DFT results

r2SCAN gives NbPt5Cu2 (C2/m) a lattice constant a of 5.645 Å, a unit-cell edge length b of 5.645 Å and a lattice parameter c of 7.849 Å.